Computed values

formula	space group	method	remark	enthalpy of mixing ΔH_mix from the Pm-3m end members VCo3 and MoCo3 [meV/atom]
VMo2Co9	P-3m1	optB86b-vdW	doubtful: it includes the strain energy of another functional's geometry	0.569
Co9MoV2	P-3m1, trigonal	optB86b-vdW	doubtful: it includes the strain energy of another functional's geometry	-0.163